Calculated properties

| formula | symmetry | case | functional | result |
|---|---|---|---|---|
| ordered Cd₀.₅Zn₀.₅Se | P3m1, No. 156 | (0001)-plane biaxial strain: +0.5% | PET-MAD-S 1.6 (machine-learned potential) | energy relative to the unstrained cell 0.350 meV/atom; mean in-plane stress, positive in tension 0.445 GPa |
| Y3InAlN5 | Cm | - | PET-OMat-S (machine-learned potential) | lowest optical phonon at the zone centre (negative if imaginary) -268.1 cm⁻¹ |